Computed values

24H-CdI₂, nanosheet, 3-layer stack by optB88-vdW => ionization potential 6.49 eV
ordered Sn₀.₅Ge₀.₅Bi₂Te₄ (C2/m, monoclinic), nanosheet, 2-layer stack by HSE06@PBE => ionization potential 5.03 eV
GeTe₄Zr (Cmc2₁, orthorhombic), (1 1 0) face, 11.5 Å thick film by r²SCAN => ionization potential 4.89 eV
ordered AlP₀.₂₅As₀.₅Sb₀.₂₅ (R3m, rhombohedral), (112̄0) face, 8.1 Å thick film by HSEsol => ionization potential 5.63 eV
Janus SSeSn (P3m1, trigonal), nanosheet, 2-layer stack by HSEsol (remark: doubtful) => ionization potential 6.42 eV
SnGeO4 (P21/c), (001) surface, 7.6 Å film by HSE06@PBE => ionization potential 8.62 eV
cubic diamond (C), (1 1 0) face, H-passivated thin film, t = 13.8 Å by LDA => ionization potential 3.19 eV
Al₂AsBi (P3m1, trigonal), (112̄0) face, 6.4 Å thick film by GGA-PBE => ionization potential 4.68 eV
ordered K₀.₅Na₀.₅LiTe (Pmma, orthorhombic), (1 1 0) face, 9.3 Å thick film by HSE => ionization potential 4.80 eV
In2ScAlAs4 (P3m1), (11-20) surface, 8.4 Å film by LDA => ionization potential 5.27 eV
ordered InTe₀.₅Se₀.₅ (Pmn2₁, orthorhombic), nanosheet, thickness 1 layer by HSEsol => ionization potential 6.14 eV
ScAlN2 (R-3m), (10-10) surface, 4.4 Å film by GGA-PBE => ionization potential 3.22 eV